First-principles data

When the reaction Rh(EtCp)* + O* → Rh(cyclo[C(CHCH3)CHCHCHCH])* + OH* on Rh(111) is calculated with rev-vdW-DF2 (remark: the barrier may be too low, as DFT didn't follow the whole path), the length of the breaking C-H bond in the transition state is 1.53 Å, the H···O distance in the TS geometry (bond making) is 1.10 Å, the absolute value of the transition-state imaginary frequency, frozen slab is 626 1/cm, the Q_ads^TS (Bader, net) is -0.33 e and the ΔE_ZPE‡ for the forward reaction is -0.15 eV. When a C_{O}-Ga_{Si} pair in α-quartz SiO₂ (charge 0, spin 1/2, about C1 symmetry, nucleus: Ga with 2 O at 1.75 to 1.77 Å and 1 C at 1.89 Å, part of the defect, 1.89 Å from the atom with the most spin) is calculated with DFT-HSE06 (remark: the isotropic part lacks core polarization), the isotropic hyperfine parameter a(⁶⁹Ga) is -247 MHz and the ⁶⁹Ga anisotropic hyperfine parameter b (A∥ = a + 2b) is 5.88 MHz. We ran transition-state theory on r2SCAN+rVV10 on HfCl4 adsorbed on amorphous RuO₂ film on Ru(0001) bearing 3.8 OH/nm² (model of the native oxide on Ru) (in-plane cell area 1.57 nm²) (remark: not checked against measurements; includes a change of the surface's moments; one patch of a glass that a learned potential made) and found that its E_a(molecular desorption, 250 °C) in the Arrhenius rate law is 2.36 eV, its log10(ν_des / s⁻¹) for desorption of the intact molecule at 250 °C is 17.4, its log10 of the rate constant for non-dissociative desorption in s⁻¹ at 150 °C is -10.7, its log10 of the rate constant for non-dissociative desorption in s⁻¹ at 250 °C is -5.3, its log10 of the rate constant for non-dissociative desorption in s⁻¹ at 350 °C is -1.7 and its log10 of the rate constant for non-dissociative desorption in s⁻¹ at 450 °C is 0.9. We ran a collision-limit estimate on r2SCAN-D4//PBE0-D3(BJ) on the gas-phase reaction AgCl(OH2) → AgCl + H2O (remark: not checked against measurements) and found that its log₁₀ of the upper-bound high-pressure-limit rate coefficient in s⁻¹ at 200 °C is 7.2, its log₁₀ of the upper-bound high-pressure-limit rate coefficient in s⁻¹ at 300 °C is 8.8 and its log₁₀ of the upper-bound high-pressure-limit rate coefficient in s⁻¹ at 400 °C is 9.9. When O migration by the vacancy mechanism in theta-TaN [P-6m2] (path: the lowest for long-range travel within one plane, on N's site, paired with a vacancy of N) is calculated with RPBE (remark: a rival form or path lies close; not checked against measurements), the pressure derivative of the migration barrier, dE_m/dP is 2.8 Å3, the strain derivative of the migration barrier for biaxial strain in the (001) plane (tensile positive) is -96 meV/%, the smallest signed change in migration barrier per unit tensile strain over all orientations, uniaxial stress along [100] is -69 meV/% and the upper limit over orientations of the slope of hopping barrier versus tensile strain, uniaxial loading along [100] is 37 meV/%. When HfO₂ (polar orthorhombic, Pca2_1) co-doped with Al on 12.5% and Si on 6.25% of cation sites, with charge-compensating vacancies on 3.12% of the O sublattice (fully relaxed, single Hf₂₆Al₄Si₂O₆₂ SQS) is calculated with DFT-PBEsol, the mean static relative permittivity at constant strain is 24.1, the long-axis (a) static dielectric constant, strain-clamped is 18.8, the static dielectric constant along b at fixed strain is 25.6 and the static k value along the polar c axis at fixed strain is 27.9. We ran r2SCAN+rVV10 on the reaction HfCl3* + F* + SiCl4(g) → HfCl4* + SiFCl3(g) at a top Hf atom (originally bonded to 6 F) on amorphous HfF₄ (1.39 nm² slab cell) (remark: not checked against measurements; a state may be metastable; one site of one small amorphous model) and found that its reaction energy of the ligand uptake step is 0.26 eV. When a random distribution of C on the Si sublattice of NiSi [Pnma, #62] (6.2 defects per 100 lattice sites, i.e. 12% of the Si sublattice) is calculated with DFT-PBEsol, the density is 6.16 g/cm3 and the ΔV/V_0 vs. the defect-free crystal with equal site count (uncertainty ≥ 0.5 percentage points) is -3.5 %. When a Ga dangling bond (backed by three N) with added F near the interface of SiO2 on the polar faces of GaN (SiO₂/GaN interface 1, gallium-polar (0001) orientation of the GaN, 0.6 Å into the GaN) is calculated with DFT-r2SCAN (remark: one site in one model; the site was built around H, so may be tight; a lower structure may be missing; not checked against measurements), the energy gain on capture of a free F atom (positive if bound) without change of the charge state 0 is 5.48 eV, the binding energy with respect to free atomic fluorine (positive if favorable) for a Fermi level at the GaN valence band edge is 3.24 eV, the F binding energy E_b (free-atom reference, positive if bound, E_F at GaN midgap) is 4.43 eV and the F binding energy E_b (free-atom reference, positive if bound, E_F at the GaN CBM) is 5.48 eV. We ran scalar-relativistic MP2 on an isolated pair of neutral He and Te atoms (lowest electronic state found, head-on collision, by centre-of-mass energy) (remark: not checked against measurements) and found that its closest-approach distance at 1000 eV is 0.2873 Å and its closest-approach distance at 3000 eV is 0.1641 Å. We ran LAK on r2SCAN geometries on an O atom (bonded to 2 In, 1 Ga and 1 Zn at 1.85 to 2.24 Å) in amorphous InGaZnO4 of low density (5.53 g/cm³) (defect-free, quenched sample 7) (remark: such values missed their lab check; a learned potential made the glass) and found that its ¹⁷O quadrupole coupling C_Q (eQV_zz/h) is 3.26 MHz. When As_{Ga} in β-Ga₂O₃ (charge +2, on the Ga site with 4 O at 1.84 to 1.87 Å, atom: O with 1 As at 1.71 Å and 2 Ga at 1.93 to 2.13 Å, 1.7 Å from the defect) is calculated with r2SCAN ΔSCF (remark: such values missed their lab check), the O 1s BE shift referenced to the same crystallographic site in the pristine host is 2.17 eV, the O 1s binding energy minus its site-averaged value in the defect-free lattice is 2.29 eV, the initial-state term of ΔE_B(O 1s) (defective minus perfect crystal, same site) is 2.21 eV and the final-state contribution to the O 1s core-level shift relative to the same site in the perfect crystal is -0.04 eV. We ran r2SCAN+rVV10 + harmonic transition-state theory on an O vacancy near the interface of amorphous SiO₂ on one-layer MoS₂ (2.5 Å into the amorphous SiO2 from interface 1, total charge +1, reaction: Si-H-Si → Si-Si + H on a nearby anion) (remark: one path at one site in one model; may include a change elsewhere in the stack; only H's modes are counted; no tunnelling; not checked against measurements) and found that its hydrogen-to-deuterium isotope effect on the forward reaction rate at 125 °C is 1.7 and its hydrogen-to-deuterium isotope effect on the forward reaction rate at 400 °C is 1.5. When HfCl4 adsorbed on a-Si₃N₄ with 4.3 F/nm² and 4.3 NH/nm² (10 Pa gas pressure, 1.16 nm² cell) is calculated with transition-state theory on r2SCAN+rVV10 (remark: not checked against measurements; one patch of a glass that a learned potential made; the slab has a lower form), the base-10 logarithm of the equilibrium fractional coverage of the intact adsorbate at 250 °C, without reactions is -4.4. When an N atom (in C8H25MoN4; bonded to 2 C and Mo; accepting an H bond from O) of reacted Mo(NMe2)4 (turned into C8H25MoN4 (with H from the slab, on O)) on a-Al₂O₃ functionalized with OH at 7.2 groups/nm² (at a coverage of 0.90/nm²) is calculated with r2SCAN ΔSCF on r2SCAN+rVV10 geometries (remark: its lab check passed, but had no case like this; one small patch, and a learned potential made the glass; the surface is metastable, as it has a lower form; other products may be lower), the nitrogen 1s ionisation energy referred to the adsorbate-free surface's vacuum level after calibration against a single measured line is 403.51 eV. We ran DFT-r2SCAN on Si (Fd-3m) with In on 0.463% of the Si sites (2.3×10²⁰ cm⁻³) (periodic array of neutral dopants, at the undoped r2SCAN lattice, no spin-orbit coupling) (remark: not checked against measurements) and found that its Fermi level penetration into the valence band (rigid bands of the pure host, same hole density) is 0.118 eV and its density of states at the Fermi energy for a rigid-band model of the pristine host with equal hole density is 3e+21 per eV per cm³. When thermal PtSi ALD on PtSi(011) (Si termination, b < a < c) with PtCl₂(CO)₂ precursor followed by Si₃H₈ co-reactant (doses: 10 Pa for 2 s then 100 Pa for 10 s, with 5 s purges) is calculated with a mean-field microkinetic model on r2SCAN+rVV10//rev-vdW-DF2 (worse than guessing on published processes) (remark: this model missed its lab check; growth from the precursor alone may be false; the model has no sink for the precursor's carbon, so any that stays limits growth; some by-products' volatility is assumed; saturation is unsure, as dense layers rebuild the surface; self-limited growth, with solid SiC favoured), the net Pt gain per ALD cycle at a substrate temperature of 300 °C is 3.0 atoms/nm² and the net Si gain per ALD cycle at a substrate temperature of 300 °C is 3.0 atoms/nm². When bis(acetylacetonato)dioxomolybdenum adsorbed on AlN(0001) with 75% of the surface Al atoms bearing NH₂ and 25% bearing NH₃ (10 Pa gas pressure, 1.00 nm² cell) is calculated with transition-state theory on r2SCAN+rVV10 (remark: not checked against measurements; crowded by its periodic images; the polar slab has an unscreened field), the base-10 logarithm of the equilibrium fractional coverage of the intact adsorbate at 250 °C, without reactions is -6.1. We ran RPBE//rev-vdW-DF2 on the elementary step IrCl(CO)* → Ir(CO)* + Cl* on the Si-terminated (011) surface of IrSi (axes b < a < c) (remark: this method puts whole depositions too far uphill) and found that its reaction energy at infinite separation of the adsorbed species is -0.49 eV. When a suspended 0.87 nm diameter [100]-oriented nanowire of Al [Fm3̄m, #225] (15 atoms per unit cell, T = 300 K, transport along the wire axis) is calculated with DFT-r2SCAN (remark: not checked against measurements), the ballistic Landauer conductance is 8.62 G₀, the specific ballistic conductance G_b/A is 1.12 ×10¹⁵ S/m², the Sharvin conductance per unit area relative to the bulk value is 0.759 and the σ/σ_bulk (same constant τ) is 0.538. When isolated Ti atom on defective free-standing ML 1T-HfS₂ (one V_S, upper S sublayer) is calculated with rev-vdW-DF2 on r2SCAN+rVV10 geometries (remark: not checked against measurements; may not be converged), the activation energy for passing through the sheet from above, starting from the landing site is 1.73 eV and the activation energy for passing through the sheet from below, starting from the landing site is 2.43 eV. When interfacial C in the Cu(111)/bcc-Ta(110) coincidence-lattice supercell (interfacial solute density of one atom per 0.78 nm², 14:10 surface cells in coincidence at 10.2°, tantalum layer strained by 3.1% and -2.7%) is calculated with DFT-PBEsol (remark: the same calculation in r2SCAN missed its lab check; an idealized interface, with no sites tried inside the Ta; the conductor would break within itself first), the change in ideal work of separation per segregant atom, Rice-Wang thermodynamic model, segregant on the Cu fracture surface (negative if embrittling) is 2.95 eV. We ran DFT-r2SCAN on O-deficient orthorhombic Pca2_1 HfO₂ with uncompensated vacancies on 1.56% of the O sites ((001) film, biaxial misfit strain -2%, Hf₃₂O₆₃ computational cell) (remark: not checked against measurements) and found that its mean static relative permittivity at constant strain is 20.2, its clamped out-of-plane dielectric constant of the film (static) is 21.1, its mean high-frequency relative permittivity is 4.88, its long-axis (a) static dielectric constant, strain-clamped is 18.0, its static dielectric constant along b at fixed strain is 21.4 and its static k value along the polar c axis at fixed strain is 21.1. When a shorted capacitor of wurtzite Al0.67Sc0.33N (0001) on Ti-ended TiN(111) and under Ru(0001) (8 cation planes thick, ordered alloy with zigzag chains of the rarer cation, rock-salt TiN and hcp Ru strained to fit the film, abrupt single-domain model, polarized away from the top interface, planes counted from the interface that the polarization points away from) is calculated with r2SCAN+rVV10 (remark: not checked against measurements; the bottom electrode is strained by up to 5.6%), the out-of-plane polar displacement of cations relative to anions in cation layer 7 is 0.50 Å and the out-of-plane polar displacement of cations relative to anions in cation layer 8 is 0.53 Å. When Pt-for-S substitution in a freestanding 1T-phase PtS₂ monolayer is calculated with DFT-HSE06 (remark: such sites, shapes and spins missed their lab check), the net spin polarization N_↑ − N_↓ in the +1 charge state is 1 μB, the net spin polarization N_↑ − N_↓ in the 0 charge state is 0.0 μB and the net spin polarization N_↑ − N_↓ in the -1 charge state is 1 μB. When a Zn atom (bonded to 5 O; 3.05 Å from the defect) at an O vacancy (charge 0; the missing O was bonded to 2 Ga and 2 Zn; nearest metals Zn at 1.7 Å, Ga at 1.8 Å, Ga at 1.8 Å, Zn at 2.6 Å and Zn at 3.1 Å) in amorphous Ga-Zn mixed oxide with a molar Ga-to-Zn ratio of 1:1 is calculated with LAK on r2SCAN geometries (remark: such values missed their lab check; a learned potential made the glass), the ⁶⁷Zn quadrupolar coupling constant C_Q is 16.3 MHz. When indium-doped wurtzite Al₀.₈₃Sc₀.₁₇N (2.08% of cation sites) (fully relaxed, single Al₃₉Sc₈InN₄₈ SQS) is calculated with DFT-PBEsol (remark: the same calculation in r2SCAN+rVV10 missed its lab check), the electromechanical coupling factor kt² is 12.5 %. We ran DFT-r2SCAN on the Σ19 CSL symmetric tilt boundary on (116) with misorientation axis [11̄0] in body-centred cubic Mo and found that its radius of the largest interstitial hole, to the nearest nucleus is 2.23 Å. When the gas-phase reaction TeH(OSiMe3) → Te + SiMe3(OH) is calculated with PBE0-D3(BJ) (remark: not checked against measurements; the products need a change of spin), the single-step enthalpy barrier at 298 K is 163.0 kJ mol⁻¹ and the activation entropy ΔS‡ at T = 298 K and p = 1 bar for a single step is -5 J/(mol K). When Si-Cl cleavage by HF₂⁻(aq) in SiCl(OH)₂-Cl (plus 3 explicit H2O, etchant conc. 1 M, proceeding associatively) is calculated with ωB97M-V/C-PCM//B3LYP-D4 (remark: this method missed its lab check; the change with temperature is unreliable), the log10 of the Eyring rate constant per bond (s⁻¹) at 80 °C and 1 M etchant is 6.8. We ran r2SCAN+SOC on L12 Pt₃Sc [Pm3̄m, #221] (r²SCAN geometry) and found that its average Fermi velocity is 4.74 ×10⁵ m/s. We ran transition-state theory on r2SCAN-D4//PBE0-D3(BJ) on the gas-phase reaction TeEt2 + NH3 → TeEt(NH2) + C2H6 (remark: not checked against measurements; the barrier from the reactants' complex may be much higher) and found that its log10(k′/s⁻¹), with k′ the pseudo-first-order rate constant at 100 Pa co-reactant and 200 °C is -25.8, its log10(k′/s⁻¹), with k′ the pseudo-first-order rate constant at 100 Pa co-reactant and 300 °C is -20.7 and its log10(k′/s⁻¹), with k′ the pseudo-first-order rate constant at 100 Pa co-reactant and 400 °C is -17.2.